Simulation summary

Q: What does r2SCAN meta-GGA give for an O atom (neighbours Ga at 1.82 Å (which has 4 O), Ga at 1.89 Å (4 O), Zn at 2.01 Å (5 O); 3.13 Å from the defect) at an O vacancy holding one H (charge +1; as H on metal; the missing O was bonded to 3 Ga; nearest metals Ga at 1.8 Å, Ga at 2.3 Å, Ga at 2.8 Å, Ga at 3.0 Å and Ga at 3.1 Å) in amorphous InGaZnO_x (In/Ga/Zn molar ratio 1/4/1) (remark: such values missed their lab check; a learned potential made the glass; the sign means little, as η is near 1)?
A: The ¹⁷O C_Q is -4.87 MHz and the EFG asymmetry parameter η is 0.98.

Task: estimate the rev-vdW-DF2 result for the reaction CH2CHC* → CH2* + CHC* on Co/Si-terminated CoSi(100) (remark: not checked against measurements).
Answer: reaction energy for separately adsorbed reactants and products 0.90 eV

Q: What does rev-vdW-DF2 give for the dissociation of adsorbed SiH2OH into adsorbed SiH2 and adsorbed OH on the Ru/Si-terminated (110) surface of CsCl-type RuSi (remark: the saddle is mainly another motion than the bond's breaking)?
A: The O–Si distance in the transition state, breaking bond is 3.05 Å, the modulus of the imaginary harmonic frequency of the transition structure on a rigid slab is 97 cm⁻¹, the total net Bader charge of the adsorbed species in the TS geometry is -0.55 e and the zero-point vibrational energy correction to the forward reaction barrier is -0.05 eV.

Task: estimate the r²SCAN-D4//ωB97X-D3(BJ) result for the reaction SiH2FBr(g) + e⁻ → SiH2Br⁻(g) + F(g) (remark: not checked against measurements).
Answer: thermochemical onset at 0 K 4.52 eV

Q: What does B2GP-PLYP-D3(BJ)//ωB97X-D3(BJ) give for the gas-phase dissociative electron attachment e⁻ + AlMe(AsH3) → Al(AsH3)⁻ + CH3 (remark: not checked against measurements)?
A: The thermochemical onset at 0 K is 2.41 eV.

Q: What does PBEsol on rescaled r²SCAN geometries give for a free-standing 0.75 nm diameter [111] nanowire of Al (Fm-3m) (19 atoms per repeat) (remark: not checked against measurements)?
A: The E − E_bulk per atom at 0 K is 0.679 eV atom⁻¹ and the energy relative to bulk, normalised to the nominal surface area (T = 0 K) is 1.26 J/m^2.

Q: What does DFT-LDA give for t-Hf0.5Zr0.5O2:Mg (P42/nmc) with 3.12% Mg on the cation sublattice and 1.56% charge-compensating V_O on the O sublattice (film constrained in plane to the (111) net of the polar phase, biaxially strained by +3%, own lowest-energy orientation, alloy modeled by one Zr16Hf15MgO63 SQS) (remark: not checked against measurements; the tetragonal cell is distorted, and is tetragonal only on average)?
A: The shortest pseudocubic lattice parameter is 5.058 Å, the intermediate pseudocubic lattice parameter is 5.071 Å and the longest edge of the pseudocubic cell is 5.173 Å.

Task: estimate the PBEsol on HSE06 geometries result for the mean line of the regular Ge atoms inside the Si0.75Ge0.25 in a stack of HfO2/SiO2 on Si0.75Ge0.25(001) strained to Si (remark: one small model of the interface; the alloy is an ordered stand-in).
Answer: SD of the initial-state Ge 2p CLS over atomic sites 0.04 eV

Q: What does rev-vdW-DF2 give for AlH(CH3)2Cl on the mixed aluminum/nickel-terminated NiAl (110) surface (remark: some starts fell apart, so it may be short-lived)?
A: The Bader charge on the adsorbate (net) is -0.84 e, the work function change upon adsorption at one adsorbate per 0.94 nm² is 0.07 eV and the largest harmonic frequency of the adsorbed species is 3007 cm⁻¹.

Task: estimate the r²SCAN+rVV10//rev-vdW-DF2 result for CHCCHCHCCH on Mo(111) (remark: the same calculation in rev-vdW-DF2 missed its lab check).
Answer: chemisorption or physisorption energy (negative if bound) -7.89 eV and formation energy w.r.t. CH4(g) + H2(g) 4.71 eV

Q: What does rev-vdW-DF2 on r²SCAN+rVV10 geometries give for the reaction Si-O + H2O → Si-OH + H-O of one molecule with one Si-O bond in porous organosilicate glass (SiCOH) with two methyl groups to three Si (modelled as Si27C18O45H54) (mean over 3 typical bonds) (remark: the same calculation in r2SCAN+rVV10 missed its lab check on reaction energies; the glass is a bond-switching model)?
A: The energy of reaction from the separated gas molecule and glass, negative when energetically favored is 0.05 eV.

Task: estimate the PBE0-D3(BJ) result for the gas-phase reaction Ta(CH3O)5 → Ta(CH3O)3(HCHO) + CH3OH.
Answer: transition-state imaginary frequency, given as a positive number 1252 cm⁻¹, C–H distance in the transition state, breaking bond 1.48 Å, Ta–O distance in the transition state, breaking bond 2.21 Å and O–H distance in the transition state, forming bond 1.225 Å